SnGeO4 (Cmmm), +1% uniaxial strain along [001] | PET-MAD-S 1.6 (machine-learned potential) | strain energy 1.148 meV atom⁻¹ | uniaxial stress σ (positive in tension) 3.401 GPa
BeSO4 (I-4), -3% uniaxial strain along [110], other dimensions held | DFT (PBEsol) | strain energy 2.799 meV atom⁻¹ | uniaxial stress σ (positive in tension) -1.920 GPa